Computed values

SevenNet-l3i5 (machine-learned potential) run on Mn6Sn2CN in C2/m, monoclinic finished: transverse speed of sound in a polycrystal = 2.917 km/s, elastic Debye temperature = 421.7 K
r²SCAN+SOC run on Ni3Sn in P63/mmc, Y substituting for Sn, 1 in 6 finished: substitution energy = -0.06 eV
PBEsol run on SnI2O6F2, P-for-O substitution (site 1 of 3) in a sheet, 1 in every 18 substituted finished: net spin moment of the cell = 1 μB, largest spin moment on one atom = 0.535 μB
LDA run on TiSnS3Se in Cm, monoclinic, two-dimensional structure, 2 layers thick (remark: doubtful) finished: work function = 6.47 eV